Computed values

Crystal, Case, Method, Remark, Segregation energy ΔE_seg from a bulk Cu substitutional site (negative if bound) [eV]
Mg solute atom in the Σ9 (221)/[1-10] symmetric tilt GB of face-centred cubic Cu, "substituting for Cu 3.4 Å from the boundary plane, one solute atom per 0.77 nm²", r2SCAN meta-GGA, this method missed its lab check, -0.07